DFT results

[DFT (r2SCAN)] Gd3La13O24 (space group C2): bulk modulus B = 122 GPa
[DFT (r2SCAN)] Rh2Ni6W (space group C2/m): ⟨q_Bader⟩(W) = 1.02 e, ⟨q_Bader⟩(Ni) = -0.02 e, ⟨q_Bader⟩(Rh) = -0.44 e
[DFT (r2SCAN)] Zr3C2N (space group C2/c): average volume per atom = 12.7 Å^3/atom
[r²SCAN+rVV10] As5Te7I (space group Cm): band gap pressure coefficient = 48.3 meV/GPa, theoretical dE_g/d ln V = -0.95 eV, theoretical a_V (lowest direct gap) = 0.89 eV, bulk modulus (K) = 19.7 GPa
[DFT (r2SCAN)] ScCs2Te3O12 (space group R-3m): Drude plasma frequency = 1.03 eV, rms electron group velocity at E_F = 1.39 ×10⁵ m/s, bulk resistivity × electron mean free path = 66.8 ×10⁻¹⁶ Ω m², minimum plasma frequency = 0.73 eV, highest plasma frequency ω_p in any direction = 1.45 eV, resistivity–mean free path product along the best axis = 36.4 ×10⁻¹⁶ Ω m²
[DFT (r2SCAN)] TaRhZn (space group P63/mmc): Ta 5d orbital occupancy per atom = 4.2, band center ε_5d − E_F of occupied Ta states = -2.47 eV, Rh 4d orbital occupancy per atom = 8.5, band center ε_4d − E_F of occupied Rh states = -2.69 eV, Zn 3d orbital occupancy per atom = 9.9, band center ε_3d − E_F of occupied Zn states = -7.24 eV
[r²SCAN+rVV10] HgLuFrS3 (space group Cmcm): n-type DOS effective mass = 0.33 m_0, effective density of states in the conduction band at 300 K = 4.9e+18 cm^-3, CB1–CB2 separation = 0.82 eV, effective mass of holes = 0.93 m_0, valence band DOS mass = 1.6 m_0, 300 K effective density of valence-band states N_V = 5.3e+19 cm^-3
[r²SCAN+rVV10] Ba2Rh2SnSi (space group P4mm): bulk modulus B = 31 GPa
[DFT (r2SCAN)] LaCa5 (space group P4/mmm): electric field gradient V_zz at La = 1.36 ×10²¹ V/m², La quadrupolar asymmetry parameter η_Q = 0.00, magnitude of the La quadrupole coupling constant = 6.77 MHz, highest nuclear quadrupole resonance frequency of lanthanum = 1.45 MHz
[DFT (r2SCAN)] Sr2Ag3ZnIn4 (space group P-4m2): ratio of absorption cross-section to particle volume for a small sphere suspended in water at wavelengths of 400 to 700 nm = 28 μm²/μm³, ratio of absorption cross-section to particle volume for a small sphere suspended in water at wavelengths of 700 to 1350 nm = 4.5 μm²/μm³
[DFT (r2SCAN)] La6InAl (space group P4/mmm): magnitude of the Al quadrupole coupling constant = 0.730 MHz, highest nuclear quadrupole resonance frequency of aluminum = 0.219 MHz
[DFT (r2SCAN)] Au2NiBa8 (space group C2/m): N(E_F) = 0.86 per eV per atom
[r²SCAN+rVV10] ordered LaSb0.75As0.25 (space group Cmmm): stiffness coefficient c44 = 23.8 GPa, stiffness coefficient c55 = 63.5 GPa, stiffness coefficient c66 = 23.8 GPa
[DFT (r2SCAN)] Ir2RhHf3 (space group P4/mmm): bulk modulus B = 210 GPa
[DFT (r2SCAN)] La4Zn2GaAl (space group R-3m): 450 nm reflectance = 63 %, 550 nm reflectance = 61 %, 633 nm reflectance = 59 %, 650 nm reflectance = 59 %
[DFT (r2SCAN)] Sn12LaCa3 (space group P4/mmm): resistivity–mean free path product along the worst axis = 17.8 ×10⁻¹⁶ Ω m²